First-principles data

Within r²SCAN, lithium indium diphosphate (LiInP2O7) in P21, #4 (remark: signs depend on the cell's orientation) is found to have a piezoelectric stress coefficient (e14) of 0.15 C/m², a piezoelectric stress coefficient (e16) of 0.08 C/m², a piezoelectric stress coefficient (e21) of 0.11 C/m², a piezoelectric stress coefficient (e22) of -0.04 C/m², a piezoelectric stress coefficient (e23) of 0.09 C/m² and a piezoelectric stress coefficient (e25) of -0.02 C/m². Within r2SCAN+U and HSE06, CaFeSn(PO4)3 in R3c (remark: signs depend on the cell's orientation) is found to have a piezoelectric stress coefficient (e15) of 0.07 C/m², a piezoelectric stress coefficient (e22) of -0.01 C/m², a piezoelectric stress coefficient (e31) of 0.24 C/m² and a piezoelectric stress coefficient (e33) of 0.28 C/m². KCoAu3(CN)6 in P312, #149 was studied in r2SCAN and HSE06 (remark: signs depend on the cell's orientation), where its piezoelectric stress coefficient (e14) equals -0.04 C/m² and its piezoelectric stress coefficient (e22) equals 0.06 C/m². LaTaO4 in Cmc21 was studied in r²SCAN (remark: signs depend on the cell's orientation), where its piezoelectric stress coefficient (e15) equals 0.52 C/m², its piezoelectric stress coefficient (e24) equals 1.20 C/m², its piezoelectric stress coefficient (e31) equals 0.75 C/m², its piezoelectric stress coefficient (e32) equals -0.23 C/m² and its piezoelectric stress coefficient (e33) equals -2.20 C/m². Within r²SCAN, zirconium oxysulfide (ZrOS) in P213, #198 (remark: signs depend on the cell's orientation) is found to have a piezoelectric stress coefficient (e14) of -0.57 C/m². Within r2SCAN+rVV10 and r2SCAN, ZnInAlSe4 in I-4 (remark: signs depend on the cell's orientation) is found to have a piezoelectric stress coefficient (e14) of 0.19 C/m², a piezoelectric stress coefficient (e15) of 0.04 C/m², a piezoelectric stress coefficient (e31) of 0.02 C/m² and a piezoelectric stress coefficient (e36) of 0.19 C/m². Within r2SCAN+U and HSE06, CrTaO4 in I41md (remark: signs depend on the cell's orientation) is found to have a piezoelectric stress coefficient (e15) of -0.48 C/m², a piezoelectric stress coefficient (e31) of 0.17 C/m² and a piezoelectric stress coefficient (e33) of -0.36 C/m². SnNbO4 in Cm, #8 was studied in r²SCAN (remark: signs depend on the cell's orientation), where its piezoelectric stress coefficient (e31) equals 0.61 C/m², its piezoelectric stress coefficient (e32) equals -1.70 C/m², its piezoelectric stress coefficient (e33) equals 0.52 C/m² and its piezoelectric stress coefficient (e35) equals 0.56 C/m². GeVMoO6 in Pc was studied in r2SCAN+U and HSE06 (remark: signs depend on the cell's orientation), where its piezoelectric stress coefficient (e11) equals -0.81 C/m², its piezoelectric stress coefficient (e12) equals -0.76 C/m², its piezoelectric stress coefficient (e13) equals -0.18 C/m², its piezoelectric stress coefficient (e15) equals 0.27 C/m², its piezoelectric stress coefficient (e24) equals 0.32 C/m² and its piezoelectric stress coefficient (e26) equals -1.22 C/m². BaTaV2O8 in P1, #1 was studied in r2SCAN+U and HSE06 (remark: signs depend on the cell's orientation), where its piezoelectric stress coefficient (e31) equals -0.04 C/m², its piezoelectric stress coefficient (e32) equals -0.09 C/m², its piezoelectric stress coefficient (e33) equals -0.25 C/m², its piezoelectric stress coefficient (e34) equals -0.06 C/m², its piezoelectric stress coefficient (e35) equals -0.04 C/m² and its piezoelectric stress coefficient (e36) equals 0.04 C/m². Within r2SCAN+U and HSE06, BaLaNiNbO6 in P1 (remark: signs depend on the cell's orientation) is found to have a piezoelectric stress coefficient (e31) of -0.03 C/m², a piezoelectric stress coefficient (e32) of -0.13 C/m², a piezoelectric stress coefficient (e33) of 0.17 C/m², a piezoelectric stress coefficient (e34) of 0.15 C/m², a piezoelectric stress coefficient (e35) of -0.21 C/m² and a piezoelectric stress coefficient (e36) of 0.09 C/m². K2PbP4O12 in I-4, #82 was studied in r²SCAN (remark: signs depend on the cell's orientation), where its piezoelectric stress coefficient (e14) equals 0.12 C/m², its piezoelectric stress coefficient (e15) equals 0.21 C/m², its piezoelectric stress coefficient (e31) equals 0.25 C/m² and its piezoelectric stress coefficient (e36) equals 0.52 C/m².